DFT results

Calculations on foordite tin niobate (gap: HSE06) with the Bethe-Salpeter equation (on r2SCAN's bands) yield a S1 exciton binding energy (BSE) of 0.270 eV, an energy separation from S1 to the first bright excitonic state of 91 meV, an energy spacing from the lowest singlet exciton (S1) to the first nondark one of 91 meV, a total oscillator strength of the lowest bright exciton of 1.26 per nm³, a first bright exciton's oscillator strength in its most strongly absorbed polarisation of 3.8 per nm³ and an energy of the lowest singlet exciton relative to the lowest triplet of 12.1 meV.
With hybrid DFT (HSE06), we obtain for germanium-III a calculated energy band gap of 0.94 eV.
With DFT (r2SCAN), we obtain for a neutral missing O atom in monoclinic Sn9TiO20 (space group #12) (under oxygen-rich conditions) a formation energy of 4.35 eV.
With DFT (r2SCAN), we obtain for monoclinic CoSc2Ge2 (space group #12) an E_f of -0.76 eV per atom.